First-principles data

PBE0-D3(BJ)/SMD//B3LYP-D4 run on H3PO4-facilitated splitting of the B(OH)F-OSi(OH)3 cluster (borosilicate glass model) at its B-O linkage by a water molecule in aqueous medium, microsolvated by 3 extra waters, 1 mol/L etchant, associative route (remark: this method missed its lab check) finished: overall free-energy barrier ΔG‡ (25 °C, largest climb from the reactants or any earlier minimum, even an off-pathway one) = 54.2 kJ/mol, lg(k/s⁻¹) per bond from Eyring theory at 25 °C and c(etchant) = 1 mol/L = 3.3
r2SCAN+rVV10 run on XeF2 on Si0.5Ge0.5(100) where every dimer has OH on its Si atom and H on its Ge atom, these alternating sides along the row, coverage 0.82 per nm², reacted: split into Xe (unbound), F (on Ge) and F (on Si), 2 Xe-F bonds opened (remark: not checked against measurements; one random arrangement of the alloy; other products may be lower) finished: adsorption energy with surface reaction, referenced to the gas-phase molecule (exothermic negative) = -6.48 eV
LAK on r2SCAN geometries run on Ga2O3 with an amorphous structure, O atom (neighbours Ga at 1.85 Å (which has 4 O), Ga at 1.98 Å (5 O), Ga at 2.02 Å (4 O); 2.79 Å from the defect) at an O vacancy holding one H (charge 0; as H on metal; the missing O was bonded to 3 Ga; nearest metals Ga at 1.8 Å, Ga at 2.0 Å, Ga at 2.1 Å, Ga at 3.2 Å and Ga at 3.4 Å) (remark: a learned potential made the glass; this form is never the stable one in HSE06) finished: s-orbital spin population in the atom's PAW sphere = 0.011 electrons, on-site p spin magnetisation within the PAW radius = 0.140 electrons
PBE0-D3(BJ) run on the gas-phase reaction AlH2Me → AlHMe + H (remark: not checked against measurements) finished: bond dissociation enthalpy (BDE) at 298 K = 334.2 kJ/mol, reaction entropy at 298 K and 1 bar = 122 J/(mol K)
r2SCAN+rVV10//rev-vdW-DF2 run on elementary step AlH2I* → AlHI* + H* on the Al-terminated (110) surface of γ-TiAl (remark: this method puts whole depositions too far uphill; a bond is so stretched that an adsorbate may be little more than its pieces; the slab's lower magnetic state isn't used) finished: reaction energy relative to isolated adsorbed species, without coadsorbate interactions = -0.33 eV
rev-vdW-DF2 run on the reaction Ta((CH3)3CN)(NH)* → Ta((CH3)3CNH)N* on N-terminated ε-TaN(10-11) (remark: this method puts whole depositions too far uphill) finished: reaction energy relative to isolated adsorbed species, without coadsorbate interactions = 0.03 eV
rev-vdW-DF2//r2SCAN+rVV10 run on O2 adsorbed on a bare GaN(10-10) slab, molecular adsorption, coverage 1.01 nm⁻² (remark: not checked against measurements) finished: adsorption energy E_ads (negative = exothermic) = -0.75 eV
r2SCAN-D4//ωB97X-D3(BJ) run on gas-phase DEA channel C2H3Cl + e⁻ → CHCl⁻ + CH2, parent molecule: chloroethylene (remark: not checked against measurements) finished: thermodynamic threshold (T = 0 K) = 5.42 eV
LAK on r2SCAN geometries run on amorphous 1:4:1 indium-gallium-zinc oxide, O atom (neighbours Ga at 1.88 Å (which has 4 O), Ga at 1.94 Å (4 O), Ga at 2.15 Å (5 O); 2.92 Å from the defect) at an O vacancy (charge +1; the missing O was bonded to 3 In and 1 Ga; nearest metals Ga at 1.9 Å, In at 2.3 Å, In at 2.6 Å, In at 2.6 Å and Ga at 3.2 Å) (remark: not checked against measurements; a learned potential made the glass; this form is never the stable one in HSE06) finished: A_iso(¹⁷O) = -64.7 MHz, smallest-magnitude ¹⁷O A-tensor principal component = -54.6 MHz, principal ¹⁷O hyperfine coupling constant of intermediate magnitude = -54.9 MHz, largest-magnitude principal value of the ¹⁷O hyperfine tensor = -84.6 MHz
transition-state theory with Eckart tunneling on ωB97M-V//ωB97X-D3(BJ) run on gas-phase reaction HfCpCl3 + Si(NH2)4 → Hf(NHSi(NH2)3)Cl3 + CpH, second reactant: a molecular model of an amino group; surface modeled: silicon nitride (remark: not checked against measurements; the pair has a much lower bound form, so the molecule may stay on the site instead; another of the model's groups binds in the highest saddle, which may lie too low) finished: log10 of the bimolecular rate constant in cm³/(molecule·s) at 100 °C (high-pressure limit) = -23.7, log10 of the bimolecular rate constant in cm³/(molecule·s) at 200 °C (high-pressure limit) = -22.2, log10 of the bimolecular rate constant in cm³/(molecule·s) at 300 °C (high-pressure limit) = -21.2, log10 of the bimolecular rate constant in cm³/(molecule·s) at 400 °C (high-pressure limit) = -20.4
ωB97M(2)//PBE0-D3(BJ) run on gaseous PtCl2 (remark: spin-orbit coupling is treated only roughly) finished: energy of the BS singlet above the triplet = 26.7 kJ/mol
optB88-vdW//r2SCAN+rVV10 run on clean (100) surface of TiN, reaction Mo(C6H6)2 → C12H11Mo* + H* (by C-H scission, on the surface's metal atoms) at a full inhibitor layer of bis(dimethylamino)dimethylsilane (bound by SiMe2(NMe2)2 → SiC4H12N* + C2H6N*; 1.1 per nm²), less one molecule per cell,, in-plane cell area 1.78 nm² (remark: not checked against measurements; its electronic state is in doubt) finished: activation barrier from the adsorbed state = 1.61 eV